Calculated properties

1. Zn/Zr co-substituted AlN in the layered hexagonal phase, kept flat, with cation-site fractions of 8.33% and 8.33%, respectively, epitaxially strained to the (0001) plane of the wurtzite phase at -1% biaxial strain, single Al40Zn4Zr4N48 SQS: r2SCAN (remark: not checked against measurements) lattice parameter a 3.137 Å, cell parameter c 4.634 Å
2. diamond cubic Si [Fd-3m], Bi on Si's site next to interstitial Si, net spin 0 μB at charge +3 and 1 μB at charge +2: HISS (remark: one charge is never the lowest (negative U); the pair isn't bound at some charges; the carrier changes its orbital on the way; such barriers missed their lab check, and real ones can be far lower) electron capture barrier from Marcus theory (initial charge state +3) 0.34 eV, Eb,p (classical, CC diagram, q = +2 before capture) 0.00 eV, nonradiative hole capture barrier in the Marcus approximation, charge state +2 before capture 0.02 eV
3. amorphous 2:3:1 indium-gallium-zinc oxide, Ga atom (bonded to 4 O and 1 H; to 5 O without the defect; 1.92 Å from the defect) at an O vacancy holding one H (charge -1; as H on metal; the missing O was bonded to 1 In, 2 Ga and 1 Zn; nearest metals Zn at 1.6 Å, Ga at 2.0 Å, Ga at 2.1 Å, In at 2.5 Å and Ga at 2.9 Å): LAK on r2SCAN geometries (remark: such values missed their lab check; a learned potential made the glass; it may ionize in a larger cell; metals trap two of the electrons, and in HSE06 such forms are almost never as stable as charge +1) NQCC C_Q for Ga-71 23.1 MHz
4. supported Re_4 cluster on bare AlN(10-10), unreacted adsorbed state: rev-vdW-DF2 (remark: the same calculation in r2SCAN+rVV10 missed its lab check) heaped or upright minus flat-lying energy difference 0.71 eV
5. ZrAl3 [I4/mmm], cleavage along the (101) plane, D0₂₃ type, interlayer spacing at the cut 0.49 Å, both fracture surfaces ending in Al: r2SCAN (remark: not checked against measurements) relaxed cleavage energy (sum over both faces, 1×1 cell) 3.68 J m-2, sum of the unrelaxed surface energies of the two cleavage faces (γ1 + γ2) 3.93 J m-2, peak tensile stress in unrelaxed cleavage 25.1 GPa, opening displacement at peak traction 0.67 Å, ideal work of separation per severed bond (no relaxation) 0.48 eV
6. WCl5 adsorbed on GaN(0001), with OH on three in four of the top Ga atoms and H2O on the rest, coverage 0.95 per nm², intact: HSE06-D3//r2SCAN+rVV10 (remark: not checked against measurements; the slab has an unscreened polarization field; the surface is metastable, as it has a lower form; at best metastable, as a reacted form is lower in r2SCAN+rVV10; a bond of the surface opens) electronic adsorption energy ΔE_ads, exothermic negative -2.38 eV
7. HfZrO4 [Pc], Mg–Si complex (MgHf–SiHf), polar orthorhombic phase, Hf and Zr in alternate (001) planes, charge -1, spin 1/2, about C1 symmetry, nucleus: Si with 4 O at 1.60 to 1.69 Å and 1 Zr at 2.94 Å, part of the defect, 3.24 Å from the atom with the most spin: DD-PBE0 on HSE06 geometries (remark: this charge is never the stable one) net unpaired spin inside the atomic Voronoi polyhedron -0.001 electrons
8. gas-phase ligand exchange between SiH2I2 and SiCl(CH3)3 to form SiHClI2 and SiH(CH3)3: CCSD(T)//ωB97X-D3(BJ) (remark: not checked against measurements) ΔrH(298 K) 26.0 kJ mol⁻¹